First-principles data

formula, space group, case, functional, remark, result
rhombohedral scandium indium aluminum oxide (Sc2InAlO6), "R3, No. 146", -, HSE06, -, computed E_gap 5.5 eV
trigonal GaAl3N3P, "P3m1, No. 156", -, PET-OMAD-S (machine-learned potential), -, elastic modulus C44 69.75 GPa; ν (Hill average) 0.288; Vickers hardness (empirical model) 10.91 GPa; longitudinal sound speed in the polycrystalline material 8.153 km s⁻¹; transverse sound velocity v_t of the polycrystalline aggregate 4.446 km s⁻¹; Debye temperature derived from elastic moduli 632.9 K
Nb3VN4, P-6m2, "(11-20) surface, 7.3 Å film", PBE, -, density of states within about 0.2 eV of the Fermi energy 0.621 states/eV per atom
ThPdSn, F-43m, -, PET-OMat-S (machine-learned potential), -, formation energy per atom -0.9 eV/atom
monoclinic Ge2SiN4, "Cc, No. 9", "neutral germanium vacancy (site 2 of 2), cell size N_atoms = 28", HSE03, -, computed largest spacing between adjacent energy levels near the Fermi level 1.434 eV; computed energy of the lowest unoccupied state relative to the highest occupied state 1.143 eV; total magnetization of the cell 4 Bohr magnetons; highest spin magnetic moment among all atomic sites 0.584 Bohr magnetons
orthorhombic titanium iridium oxide (TiIrO4), "Cmmm, No. 65", -, SevenNet-0 (machine-learned potential), -, formation energy per atom -1.9 eV/atom
1T-CrTe2, "P-3m1, No. 164", "sheet, 2 ML", rev-vdW-DF2, -, mean NN distance 2.685 Å; z_max − z_min of the atomic positions 9.294 Å; avg. interlayer spacing 6.111 Å
tetragonal hafnium cobalt nickel silicide (HfCoNiSi2), "I-4m2, No. 119", -, MACE-MPA-0 (machine-learned potential), -, volume per atom 14 Å^3/atom
rhombohedral InGaSSe, "R3m, No. 160", -, PBE+D3(BJ), -, unit-cell parameter a 3.803 Å; lattice parameter c 24.01 Å; calculated density 4.895 g/cm³; mean NN distance 2.512 Å; avg. interlayer spacing 8.003 Å
Sb2SeTe2, R3m, "sheet, 2 layers", HSE06@PBE, doubtful, E_vac − E_VBM 4.5 eV
monoclinic ordered Sn0.5Ge0.3Si0.2, "Cm, No. 8", "aluminum on the germanium site (next to 2 Si and 2 Sn), with 11.1% aluminum", PBE, -, density of states within about 0.4 eV of the Fermi energy 0.132 states/eV per atom
costibite CoSbS, Pmn21, "(100) surface, 9.0 Å film", PBEsol, -, WF 4.8 eV
rhombohedral magnesium oxide (MgO2), "R-3m, No. 166", "(11-20) facet, 7.9 Å thin film", r2SCAN, -, E_vac − E_VBM 4.7 eV
orthorhombic Sb2Te3, "Pnma, No. 62", "neutral tellurium vacancy (site 2 of 3), cell size N_atoms = 40", PBE+D3(BJ), -, "avg. 1NN radial relaxation around the defect (+ outward, − inward) -0.051 Å; maximum host-atom displacement 0.188 Å"
In2CS, R3m, -, PET-OMat-S (machine-learned potential), -, modulus of rigidity (Hill average) 31.19 GPa; Hill-averaged Young's modulus 80.23 GPa; elastic modulus C11 125.1 GPa; elastic modulus C12 45.00 GPa; elastic modulus C13 27.89 GPa; elastic modulus C33 113.9 GPa
cubic cesium aluminum oxide (CsAlO2), "Fd-3m, No. 227", "tin on the aluminum site, 1 out of 8", WC, -, total magnetization of the cell 0.928 Bohr magnetons; highest spin magnetic moment among all atomic sites 0.161 Bohr magnetons
trigonal SnSi3C2Ge2, "P3m1, No. 156", "(11-20) facet, 3.6 Å thin film", PBE, -, E_vac − E_VBM 4.7 eV
monoclinic Al2GeSiO7, "Cm, No. 8", "(0 1 0) facet, 3.9 Å thin film", r²SCAN+D3(BJ)-ATM, doubtful: the cell's symmetry or starting geometry may have kept it from a lower structure, E_vac − E_VBM 6.0 eV
WMo, Imma, "(010) surface, 8.9 Å film", PBE, -, density of states within about 0.2 eV of the Fermi energy 0.784 states/eV per atom
tetragonal Th2SiGeO8, "I-4m2, No. 119", -, LDA, -, computed E_gap 4.3 eV
Tl2O, R-3m, "sheet, 3 layers", rev-vdW-DF2, -, electron affinity 4.1 eV
fcc Au, -, "(1 1 1) facet, 16.5 Å thin film", PBEsol, -, density of states within about 0.2 eV of the Fermi energy 0.304 states/eV per atom
monoclinic CdZn3S3Se, "Cm, No. 8", "neutral zinc-on-sulfur antisite (site 4 of 6), 32-atom supercell, referenced to the pure elements", vdW-DF2, doubtful: it includes the strain energy of another functional's geometry, formation enthalpy 4.1 eV
HfTi3N4, C2/m, -, PBE, -, density of states within about 0.4 eV of the Fermi energy 0.405 states/eV per atom